Computed values

Calculations on an O atom (bonded to 3 W of the surface; one of 4 alike) of reacted RuO4 (split into Ru (on W) and 4 × O (on W)) on uncovered (110) face of tungsten (coverage 0.88 per nm²) with r2SCAN+rVV10 (remark: other products may be lower) yield a closest O–W contact distance to the surface of 2.01 Å, an O-W bond length to surface (max) of 2.09 Å and a height relative to the topmost heavy atom of the surface before adsorption of 1.2 Å.